First-principles data

compound  space group  case  functional  remark  result
Ni2B  I4/mcm  dilute Ge solute  DFT-r2SCAN  it replaces Ni; with a chemical potential of -0.31 eV for the replaced atom  heat of solution from its element 0.85 eV
AlB2-type tantalum diboride  No. 191  dilute Cr impurity  DFT-r2SCAN  it replaces Ta; with a chemical potential of -1.32 eV for the replaced atom  heat of solution from its element -0.63 eV
orthorhombic Mo2RuB2  No. 58  dilute Cu impurity  DFT-r2SCAN  it replaces Ru; with a chemical potential of 0.0 eV for the replaced atom  heat of solution from its element 0.66 eV
Ba4Rh3NbO12  R-3m  dilute Co solute  DFT-r2SCAN  it replaces Rh; with a chemical potential of -1.62 eV for the replaced atom  heat of solution from its element -2.60 eV
stannite-type Cu2ZnGeTe4  -  dilute B_Ge  r2SCAN+rVV10  with a chemical potential of -0.14 eV for the replaced atom  heat of solution from its element 0.91 eV
eta-Mo3Fe3N  No. 227  dilute Sb impurity  DFT-r2SCAN  it replaces Fe; with a chemical potential of 0.0 eV for the replaced atom  heat of solution from its element 0.24 eV
orthorhombic Pt2ZrGa  No. 63  dilute Te impurity  DFT-r2SCAN  it replaces Ga; with a chemical potential of -0.72 eV for the replaced atom  heat of solution from its element 1.06 eV
cubic Eu3InO  No. 221  dilute Si impurity  r2SCAN+rVV10  it replaces In; with a chemical potential of -1.59 eV for the replaced atom  heat of solution from its element -1.66 eV
hexagonal ditungsten nitride  No. 194  dilute O_N  DFT-r2SCAN  with a chemical potential of -0.96 eV for the replaced atom  heat of solution from its element -1.59 eV
tetragonal NiPdGe  No. 129  dilute As impurity  DFT-r2SCAN  it replaces Ge; with a chemical potential of -1.06 eV for the replaced atom  heat of solution from its element -0.65 eV
cubic W3Fe3N  No. 227  dilute Ga impurity  DFT-r2SCAN  it replaces Fe; with a chemical potential of 0.0 eV for the replaced atom  heat of solution from its element -0.68 eV
tetragonal Ti2CN  No. 123  dilute Ag impurity  DFT-r2SCAN  it replaces Ti; with a chemical potential of -2.06 eV for the replaced atom  heat of solution from its element 4.96 eV
CaPdIn2  Cmcm  dilute Se solute  DFT-r2SCAN  it replaces In; with a chemical potential of -0.55 eV for the replaced atom  heat of solution from its element -0.94 eV
RhTe  P63/mmc  dilute Al solute  DFT-r2SCAN  it replaces Te; with a chemical potential of -0.73 eV for the replaced atom  heat of solution from its element -1.48 eV
trigonal molybdenum hemicarbide  No. 162  dilute substitutional vanadium on the Mo site  DFT-r2SCAN  with a chemical potential of -0.02 eV for the replaced atom  heat of solution from its element -0.81 eV
cubic elemental chromium  No. 229  dilute Zr impurity  DFT-r2SCAN  it replaces Cr  heat of solution from its element 1.84 eV; heat of solution at saturation 1.84 eV; change of volume 12.3 Å³ per solute atom; solute moment 0.3 μB
B2 RhAl  Pm-3m  dilute Zn solute  DFT-r2SCAN  it replaces Al; with a chemical potential of -2.33 eV for the replaced atom  heat of solution from its element -1.50 eV
MnCoGe  P3m1  dilute Ga solute  DFT-r2SCAN  it replaces Ge; with a chemical potential of 0.0 eV for the replaced atom  heat of solution from its element -0.09 eV
orthorhombic WCoP  No. 62  dilute Mn impurity  DFT-r2SCAN  it replaces W; with a chemical potential of 0.0 eV for the replaced atom  heat of solution from its element -0.66 eV
tetragonal Sr2Bi2Ti2OF2  No. 139  dilute Al impurity  DFT-r2SCAN  it replaces O; with a chemical potential of -5.67 eV for the replaced atom  heat of solution from its element 0.81 eV
Nb4Ni2N  Fd-3m  dilute Cr solute  DFT-r2SCAN  it replaces Nb; with a chemical potential of -0.46 eV for the replaced atom  heat of solution from its element 0.35 eV
La5Ru3Al2  I213  dilute Hf solute  DFT-r2SCAN  it replaces La; with a chemical potential of -0.31 eV for the replaced atom  heat of solution from its element 0.04 eV
rhombohedral ScRh3Si7  No. 167  dilute Co impurity  DFT-r2SCAN  it replaces Rh; with a chemical potential of -1.72 eV for the replaced atom  heat of solution from its element -0.81 eV
W2C  P-31m  dilute F solute on C's site  DFT-r2SCAN  with a chemical potential of -0.35 eV for the replaced atom  heat of solution from its element -0.47 eV